{"formula": "a-LaAlO3", "case": "reaction La-O + HBr → La-Br + H-O of one molecule with one La-O bond, at one typical 2.67 Å bond of the attacked LaO7 unit, leaving-group O attached to 1 Al and 3 La, its other bonds at 100°, 102° and 103° to this one", "xc": "r2SCAN+rVV10", "remark": "a learned potential made the glass; other bonds change too; the molecule falls apart with no barrier; includes a lasting rearrangement of the glass", "zero-point correction to the reaction energy (from the free gas and the empty glass) [eV]": 0.17}
{"formula": "Si(001)-(2×1) with SB steps having rebonded edges and H passivation away from the reaction site", "case": "reaction Cl* + H* → HCl(g) (recombinative desorption) at the two atoms of the upper terrace's last dimer (Ge-Cl and Ge-H), lateral cell area of 4.73 nm²", "xc": "r2SCAN+rVV10", "zero-point correction to the reaction energy (to the separated products) [eV]": -0.06}
{"formula": "otherwise clean Si(001)-2×1 with one Sb atom at the nearest like top-layer site not bonded to the site", "case": "reaction Cl* + H* → HCl(g) (recombinative desorption) at neighbouring atoms of two dimers in one row (Si-Cl and Si-H), lateral cell area of 2.36 nm²", "xc": "r2SCAN+rVV10", "zero-point correction to the reaction energy (to the separated products) [eV]": -0.09}
{"formula": "hydroxylated α-cristobalite SiO2(101) (single silanols, 4.9 OH/nm²)", "case": "reaction O-SiH2Me* + O → O-SiH2(CH2)* + OH (hydrogen abstraction by a radical; following O-H* + SiH3Me → O-SiH2Me* + H2; the grafted Si is bonded to one O of the surface), lateral cell size 1.63 nm²", "xc": "r2SCAN+rVV10", "zero-point correction to the reaction energy (from the separated reactants to the separated products) [eV]": -0.15}